Calculated properties

With PBEsol on HSE06 geometries, we obtain for an As dangling bond (backed by one Al, one Ga and one In) with added OH (charge -1; spin moment 1 μB; 0.1 Å into the In0.5Ga0.5As from the interface; nearest its centre are H at 1.2 Å, O at 1.3 Å and Al at 1.7 Å) in a stack of Al2O3 on In0.5Ga0.5As(001) (As-term.) (remark: atoms' shifts narrowly missed their lab check; one small model of the interface; the alloy is an ordered stand-in; the passivant doesn't stay bonded at the defect; the defect has rebonded away from its first site) an initial-state As 3d BE with the defect minus that without it, for one atom 5.4 Å from the defect center of 0.52 eV.